Calculated properties

| crystal | space group | system | method | γ_surf [J m-2] |
|---|---|---|---|---|
| Ti₂Sn | P6₃/mmc, #194 | (101̄0) facet, terminated by TiSn over 2 Ti | r²SCAN | 1.80 |
| 6H-zinc sulphide | - | (112̄0) facet, terminated by ZnS over ZnS | r²SCAN | 0.53 |
| Ca2Pd2In | C2/c | (11-1) surface, ending in In over Ca | r²SCAN | 0.92 |
| K₂PtTe₂ | Immm, #71 | (0 1 0) facet, terminated by Te over K₂Pt | r2SCAN+rVV10 | 0.46 |
| chromium aluminum carbide MAX phase | - | (101̄0) facet, terminated by Al (out of Cr₂Al) over 2 Cr (out of Cr₂Al), 2 C, Cr₂Al, Cr₂Al and 2 C | r²SCAN | 1.99 |
| alpha-lanthanum metaborate | - | (1 1 0) facet, terminated by O over O and B | r²SCAN | 0.93 |
| V2NiRh3 | Cmmm | (131) surface, ending in V2NiRh3 over V2NiRh3 | r²SCAN | 2.29 |
| Sc₂Pt₂In | P4/mbm, #127 | (1 1 0) facet, terminated by half a layer of In over Sc | r²SCAN | 1.49 |
| K₃GdAs₂S₈ | C2/c, #15 | (1 1 0) facet, terminated by K over As | r2SCAN+rVV10 | 0.43 |
| BaCa₂Te₃ | P3̄m1, #164 | (101̄1) facet, terminated by half a layer of Ba over Te | r2SCAN+rVV10 | 0.59 |
| columbite-type nickel metavanadate | - | (1 0 0) facet, terminated by O over V | r2SCAN+U | 1.09 |
| Hf2Ta2Al3 | P6/mmm | (10-11) surface, ending in half a plane of Al over Ta | r²SCAN | 2.42 |
| BaYCuTe₃ | Cmcm, #63 | (0 0 1) facet, terminated by half a layer of BaCuTe over Te | r2SCAN+rVV10 | 0.62 |
| marcasite-type ruthenium ditelluride | Pnnm, #58 | (1 0 1) facet, terminated by Te over Ru | r²SCAN | 0.74 |
| γ-lithium orthothiophosphate | - | (1 0 0) facet, terminated by Li over S | r²SCAN | 0.46 |
| SrV₄O₉ | P4/n, #85 | (1 1 1) facet, terminated by O (out of VO₂) over O (out of VO₂), VO (out of VO₂), O, VO (out of VO₂) and O | r2SCAN+U | 0.82 |
| Sn₄As₃ | R3̄m, #166 | (101̄4) facet, terminated by Sn over As | r2SCAN+rVV10 | 0.58 |
| LiCa₃OsO₆ | R3̄c, #167 | (101̄1) facet, terminated by half a layer of LiCa over O | r²SCAN | 1.67 |
| SrNi(SeO4)2 | R-3 | (0001) surface, ending in half a plane of Sr over O | r2SCAN+U | 0.54 |
| IrGe₂ | C2/m, #12 | (0 0 1) facet, terminated by Ge over Ir | r²SCAN | 1.24 |
| LaNiZn | P-62m | (10-10) surface, ending in La over Ni | r²SCAN | 1.24 |
| ordered Hf₀.₂₅Zr₀.₇₅N | R3̄m, #166 | (101̄1) facet, terminated by half a layer of Zr over N, Zr, N and Hf | r²SCAN | 2.60 |
| B2 RhIn | - | (1 1 1) facet, terminated by half a layer of Rh over In | r²SCAN | 1.46 |
| V2Ru | I4/mmm | (101) surface, ending in V over Ru | r²SCAN | 3.18 |